Simulation summary

Crystal, Space group, Case, Method, Remark, Defect formation energy [eV]
CdZnSiO4, Cm, "neutral point defect V_Cd (6-fold site), 28-atom supercell, referenced to the pure elements", MACE-MPA-0+D3(BJ) (machine-learned potential), -, 3.08
GeSi7C7Sn, Pmm2, "neutral point defect C_i, 32-atom supercell, referenced to the pure elements", DFT (r2SCAN), doubtful, 3.07
ordered Sn0.6Ge0.2Si0.2, Cm, "neutral point defect V_Sn (site 3 of 6), 30-atom supercell, referenced to the pure elements", PET-OMAD-S (machine-learned potential), -, 2.30
Sc3GeN2, P6_3/mmc, "neutral point defect N_i, 36-atom supercell, referenced to the pure elements", DFT (r2SCAN), -, -0.05
NaBaHgBi, F-43m, "neutral Ba interstitial, 32-atom cell, from the pure elements", hybrid DFT (HSE06), doubtful: it includes the strain energy of another functional's geometry, 0.99
TiNi3Si4, Pm, "neutral Si vacancy (site 4 of 4), 32-atom cell, from the pure elements", DFT (PBEsol), -, 1.72
HgZn4Se2Te3, Cm, "neutral Se vacancy (next to 1 Hg and 3 Zn), 30-atom cell, from the pure elements", optB88-vdW, doubtful: it includes the strain energy of another functional's geometry, 1.18
Hf2Nb2CN3, P4/mmm, "neutral point defect V_Hf (next to 2 C and 4 N), 32-atom supercell, referenced to the pure elements", DFT (PBEsol), doubtful, 3.56
TiV7, R-3m, "neutral vanadium on the titanium site, 32-atom supercell, Ti-rich conditions", DFT (PBEsol), -, -0.31
BaCaGa2Si2, P6_3/mmc, "neutral point defect V_Ba, 36-atom supercell, referenced to the pure elements", hybrid DFT (HSE06), doubtful: it includes the strain energy of another functional's geometry, 2.42
MnCu2Ga, P4/mmm, "neutral point defect Cu_Ga, 32-atom supercell, referenced to the pure elements", DFT (r2SCAN), -, 0.58
Al6P3As2Sb, Cm, "neutral point defect V_Al (site 1 of 6), 36-atom supercell, referenced to the pure elements", MS-PBEl, doubtful: it includes the strain energy of another functional's geometry, 3.39
CuAsSe2, Pnma, "neutral point defect Se_i, 32-atom supercell, referenced to the pure elements", r2SCAN+D3(BJ), -, 1.65
MgY3Sc3Se8, R-3m, "neutral point defect V_Se (6-fold site), 30-atom supercell, referenced to the pure elements", DFT (PBEsol), -, 3.87
Ba3Ru2O7, I4/mmm, "neutral point defect V_Ru, 24-atom supercell, referenced to the pure elements", hybrid DFT (HSE06), doubtful: it includes the strain energy of another functional's geometry, 3.63
LaPtNi2, C2/m, "neutral La vacancy (16-fold site), 36-atom cell, from the pure elements", DFT (PBEsol), doubtful: it relaxed to a cell whose proportions differ from the given one's by over 8%, 2.58
ordered Ga0.75Al0.25Sb, Pm, "neutral point defect V_Sb (site 2 of 4), 32-atom supercell, referenced to the pure elements", hybrid DFT (HSE06), doubtful: it includes the strain energy of another functional's geometry, 3.44
Ca3Cu7Ga2, C2/m, "neutral point defect Cu_Ga, 36-atom supercell, referenced to the pure elements", SCAN+rVV10, doubtful: it includes the strain energy of another functional's geometry, 0.69
In4Ga3AlAs8, Pm, "neutral As vacancy (site 7 of 8), 32-atom cell, from the pure elements", DFT (r2SCAN), -, 3.00
Ti2AlSn, P4/mmm, "neutral point defect Al_Sn, 32-atom supercell, referenced to the pure elements", hybrid DFT (HSE06), doubtful: it includes the strain energy of another functional's geometry, -0.33
Al3NP2, P3m1, "neutral point defect V_N (4-fold site), 36-atom supercell, referenced to the pure elements", PBEsol+D3, doubtful: it includes the strain energy of another functional's geometry, 3.60
Ag15In4Bi, P4/mmm, "neutral point defect V_Ag (site 2 of 6), 40-atom supercell, referenced to the pure elements", DFT (PBEsol), -, 0.67
Cu6InO8Cl, Fm-3m, "neutral Cu vacancy, 32-atom cell, from the pure elements", PET-OMAD-S (machine-learned potential), -, 2.44
SrHfV2O8, P-1, "neutral point defect v_V, 36-atom supercell, referenced to the pure elements", DFT (r2SCAN), -, 12.45